Calculated properties

Crystal & Method & Remark & E$_v$(film) - E$_v$(substrate) [eV] & E$_c$(film) - E$_c$(substrate) [eV] \\
\hline
Ba$_2$OTe(001) with a Ca$_2$V$_2$O$_7$(101) overlayer & r2SCAN+rVV10 with HSE06 band edges & - & -3.01 & -0.92 \\
MgAl$_2$O$_4$(110) with a Cu$_3$TaSe$_4$(110) overlayer & r2SCAN+rVV10 with HSE06 band edges & - & 3.58 & -1.30 \\
K$_2$UO$_4$(001) with an AlInAs$_2$(001) [zincblende (100)] overlayer & r2SCAN+rVV10 with HSE06 band edges & - & 2.05 & 0.16 \\
R-3m RbTbS2(10-14) on C2/c Nb2O5(100) & r2SCAN+rVV10 with HSE06 band edges & 4f levels left out & 2.69 & 1.71 \\
RbSmO$_2$(10$\bar{1}$4) with a Ga$_2$AsP(112) [zincblende (110)] overlayer & r2SCAN+rVV10 with HSE06 band edges & 4f levels left out & 1.47 & -1.66 \\
CoF$_2$(110) with a ZnTe(110) overlayer & r2SCAN+rVV10 with HSE06 band edges & - & 2.23 & -0.71 \\
I-42d ZnSnSb2(110) on P4mm BaTiO3(210) & r2SCAN+rVV10 with HSE06 band edges & - & 3.17 & 0.25 \\
BaNiO3(10-10) on top of MgAl2O4(111) & r2SCAN+rVV10 with HSE06 band edges & - & -1.03 & -5.10 \\